Calculated properties

Formula, Symmetry, Method, Result
cubic ordered Ge2.5Si0.5N4, "F-43m, No. 216", r2SCAN, lowest zone-centre optic mode frequency (negative when imaginary) 151.1 cm-1; Tr(κL)/3 at 300 K 46.99 W m-1 K-1; average lattice thermal conductivity of the isotopically pure crystal at 300 K 49.66 W m-1 K-1
orthorhombic ordered LaBr2I0.5Cl0.5, "Amm2, No. 38", PBEsol, "lowest zone-centre optic mode frequency (negative when imaginary) 49.25 cm-1; average electronic part of the relative permittivity 4.418; n_avg (long-wavelength limit, mean over directions) 2.102"